Task: estimate the SevenNet-0 (machine-learned potential) result for CsRbPdBr$_{5}$Cl in Imm2.
Answer: energy of formation -1.14 eV per atom

Q: What does DFT-PBE give for TiTaRuCu intermetallic in F-43m?
A: The energy of formation is -0.18 eV per atom.

Task: estimate the DFT-PBEsol result for Pb2SnHfO6 in P4/mmm.
Answer: energy of formation -1.99 eV per atom

Q: What does DFT-PBEsol give for Te$_{2}$Nb$_{2}$O$_{9}$ in Fdd2?
A: The energy of formation is -1.95 eV per atom.

Q: What does revTPSS give for Pt$_{3}$CoGeSi$_{3}$ in Pm (remark: doubtful: it includes the strain energy of another functional's geometry)?
A: The energy of formation is -0.63 eV per atom.

Task: estimate the DFT-PBE result for zirconium monogermanide in Cmcm (remark: doubtful: it includes the strain energy of another functional's geometry).
Answer: energy of formation -0.57 eV per atom

Task: estimate the PET-OMat-S (machine-learned potential) result for Ba3Sr3Pb2S2 in P-4m2.
Answer: energy of formation -1.02 eV per atom

Task: estimate the DFT-PBEsol result for RuPtIr4Si6 in I-42m.
Answer: energy of formation -0.35 eV per atom

Task: estimate the DFT-PBEsol result for FeCoNi intermetallic in I4mm.
Answer: energy of formation 0.07 eV per atom

Task: estimate the RPBE result for Sr2NbRuO6 in P4/mbm (remark: doubtful: it includes the strain energy of another functional's geometry).
Answer: energy of formation -2.19 eV per atom

Task: estimate the PET-OMat-S (machine-learned potential) result for La$_{3}$Ag intermetallic in P6$_{3}$/mmc.
Answer: energy of formation -0.02 eV per atom

Q: What does r2SCAN+rVV10 give for the lithium cobalt selenide Li$_{2}$CoSe$_{2}$ in P-4m2 (remark: not the ground state; doubtful: it includes the strain energy of another functional's geometry)?
A: The energy of formation is -0.91 eV per atom.

Task: estimate the LAK result for VZr2NbSi4 in Pmm2 (remark: doubtful: it includes the strain energy of another functional's geometry).
Answer: energy of formation -0.28 eV per atom

Task: estimate the DFT-PBEsol result for Fe$_{2}$Co$_{3}$Pt$_{3}$ intermetallic in P-4m2.
Answer: energy of formation -0.11 eV per atom

Task: estimate the PET-OMAD-S (machine-learned potential) result for the hafnium zirconium titanium nitride HfZr$_{2}$TiN$_{4}$ in Imma (Imma ordering, 46% unlike pairs).
Answer: energy of formation -1.94 eV per atom

Task: estimate the vdW-DF-cx result for gamma′-tetracobalt nitride (ferromagnetically ordered).
Answer: energy of formation -0.03 eV per atom

Q: What does PBE+D3(BJ) give for AuAlPBr in R3m?
A: The energy of formation is -0.25 eV per atom.

Q: What does DFT-PBEsol give for In3Al2GaP3As3 in Cm?
A: The energy of formation is -0.31 eV per atom.

Q: What does DFT-PBEsol give for the yttrium indium nitride Y$_{2}$InN$_{3}$ in P-3m1 (remark: doubtful: it includes the strain energy of another functional's geometry)?
A: The energy of formation is -1.21 eV per atom.

Task: estimate the PBE+D3(BJ) result for cubic K2SeBr6 in Fm-3m.
Answer: energy of formation -1.14 eV per atom

Task: estimate the PET-OMat-S (machine-learned potential) result for the hafnium rhenium silicide HfReSi in P-62m.
Answer: energy of formation -0.78 eV per atom

Q: What does PBE+U give for the potassium manganese fluoride KMn$_{2}$F$_{5}$ in Imma?
A: The energy of formation is -2.87 eV per atom.

Q: What does PET-MAD-S 1.6 (machine-learned potential) give for AlBN2 in R3m?
A: The energy of formation is -1.11 eV per atom.

Task: estimate the MACE-MPA-0 (machine-learned potential) result for Sn$_{3}$SiC$_{4}$ in Amm2 (Imm2-ordered).
Answer: energy of formation 0.53 eV per atom